Calculated properties

Formula & Symmetry & Theory & Remark & Result \\
\hline
P63mc ZnO(11-20) on Fm-3m Rb2Se(110) & - & r²SCAN+rVV10 & - & work of separation W$_{sep}$ 0.764 J/m2; shortest nearest-neighbor distance across the interface 2.39 Å; dipole potential step across the interface 1.23 eV \\
film of cubic YN(100) on cubic ScN(100) & - & r²SCAN+rVV10 & - & work of separation W$_{sep}$ 0.797 J/m2; shortest nearest-neighbor distance across the interface 2.44 Å; dipole potential step across the interface -0.0798 eV \\
film of hexagonal AlN(10-10) on cubic MgO(100), coincidence cell 2 & - & r²SCAN+rVV10 & - & work of separation W$_{sep}$ 1.37 J/m2; shortest nearest-neighbor distance across the interface 1.87 Å; dipole potential step across the interface 1.88 eV \\
In$_{0.8125}$Al$_{0.1875}$As/In$_{0.25}$Al$_{0.75}$As$_{0.1875}$Sb$_{0.8125}$ interface, pseudomorphic on In$_{0.875}$Al$_{0.125}$As(001) & - & HSE06+SOC & - & conduction band offset E$_c$(In$_{0.25}$Al$_{0.75}$As$_{0.1875}$Sb$_{0.8125}$) − E$_c$(In$_{0.8125}$Al$_{0.1875}$As) 1.04 eV; valence band offset E$_v$(In$_{0.8125}$Al$_{0.1875}$As) − E$_v$(In$_{0.25}$Al$_{0.75}$As$_{0.1875}$Sb$_{0.8125}$) -0.424 eV; theoretical band gap of In$_{0.8125}$Al$_{0.1875}$As 0.676 eV; theoretical band gap of In$_{0.25}$Al$_{0.75}$As$_{0.1875}$Sb$_{0.8125}$ 1.30 eV \\
Os on Si(111) & - & DFT-r2SCAN & - & energy per unit interface area 1.00 J/m2 \\
P213 RhSi(100) on Fm-3m NaBr(100) & - & r²SCAN+rVV10 & this method failed a lab check: work of separation & work of separation W$_{sep}$ 0.420 J/m2 \\
tetragonal HfSiO$_4$(100) with a tetragonal ZrSiO$_4$(100) overlayer & - & r²SCAN+rVV10 with HSE06 band edges & - & valence band offset E$_v$(ZrSiO$_4$) − E$_v$(HfSiO$_4$) -0.126 eV; conduction band offset E$_c$(ZrSiO$_4$) − E$_c$(HfSiO$_4$) -0.926 eV \\
Mg$_2$Zr$_2$N & P-3m1 & DFT-r2SCAN & - & ΔH$_f$ -0.81 eV/atom \\
YGa$_3$ & P6$_3$/mmc & DFT-r2SCAN & - & volumetric mass density 6.45 g/cm3; decomposition energy (negative if stable) 8 meV/atom; cohesive energy (E$_{coh}$) 3.74 eV/atom; density of states at the Fermi energy 0.25 per eV per atom \\
anti-anatase-type Mo$_2$N(001)–W(110) interface & - & r²SCAN+rVV10 & - & work of separation W$_{sep}$ 4.53 J/m2; min(W$_{sep}$, 2γ_metal) 4.53 J/m2; Young's contact angle 80.9 °; vertical distance across the interface 2.19 Å \\
WC/GaAs(110) Schottky junction & - & r²SCAN with HSE06 band edges & this method failed a lab check: a barrier's change between two contacts on one III–V crystal; this method failed a lab check: a barrier's change between two nitrides or other such compounds on Si or Ge & barrier height Φ$_{Bn}$ 0.564 eV; barrier height Φ$_{Bp}$ 0.662 eV \\
film of cubic Rh(110) on hexagonal Hf(10-10), coincidence cell 3 & - & r²SCAN+rVV10 & - & work of separation W$_{sep}$ 6.08 J/m2; shortest nearest-neighbor distance across the interface 2.49 Å; Φ(Rh) − Φ(Hf) 0.591 eV \\
PtGa$_2$/Si(001) Schottky junction & - & r²SCAN with HSE06 band edges & this method failed a lab check: a barrier's change between two nitrides or other such compounds on Si or Ge & barrier height Φ$_{Bn}$ 0.747 eV; barrier height Φ$_{Bp}$ 0.372 eV \\
trigonal CaMg$_2$Sb$_2$(10-11) with a hexagonal BN(0001) overlayer & - & r²SCAN+rVV10 with HSE06 band edges & - & valence band offset E$_v$(BN) − E$_v$(CaMg$_2$Sb$_2$) -3.65 eV; conduction band offset E$_c$(BN) − E$_c$(CaMg$_2$Sb$_2$) 0.691 eV \\
film of orthorhombic CrB$_4$(101) on cubic CaS(100) & - & r²SCAN+rVV10 & - & shortest nearest-neighbor distance across the interface 2.80 Å; dipole potential step across the interface 1.84 eV \\
cubic BeSe(110) with a hexagonal CdS(11-20) overlayer & - & r²SCAN+rVV10 with HSE06 band edges & - & valence band offset E$_v$(CdS) − E$_v$(BeSe) -0.736 eV; conduction band offset E$_c$(CdS) − E$_c$(BeSe) -1.88 eV \\